1. In3Ga3P2Sb2As2 [C2]: DFT (r2SCAN) mean distance from Sb to its 4 nearest neighbours 2.702 Å, mean distance from As to its 4 nearest neighbours 2.552 Å
2. monoclinic YScTa2Ir4Sb4 [Pm, #6]: hybrid DFT (HSE06) mean distance from Sb to its 4 nearest neighbours 2.725 Å
3. Ga4Al2PSb2As3 [P1]: hybrid DFT (HSE06) mean distance from Sb to its 4 nearest neighbours 2.630 Å
4. triclinic ordered In0.125Ga0.375Al0.5Sb0.125As0.875 [P1, #1]: hybrid DFT (HSE06) mean distance from Sb to its 4 nearest neighbours 2.601 Å
5. monoclinic ordered In0.375Ga0.125Al0.5Sb0.875As0.125 [Pm, #6]: hybrid DFT (HSE06) mean distance from Sb to its 4 nearest neighbours 2.724 Å, mean distance from As to its 4 nearest neighbours 2.585 Å
6. orthorhombic ordered In0.5Al0.5P0.25Sb0.5As0.25 [Cmm2, #35]: hybrid DFT (HSE06) mean distance from Sb to its 4 nearest neighbours 2.708 Å
7. monoclinic SrPt4Sb4P2 [Cc, #9]: DFT (r2SCAN) mean distance from Sb to its 4 nearest neighbours 2.653 Å, mean distance from P to its 4 nearest neighbours 2.462 Å
8. InGa3Al4Sb4As4 [P1]: hybrid DFT (HSE06) mean distance from Sb to its 4 nearest neighbours 2.649 Å
9. cubic Ag6SbAsO8 [P23, #195]: DFT (r2SCAN) (remark: doubtful) mean distance from Sb to its 4 nearest neighbours 1.899 Å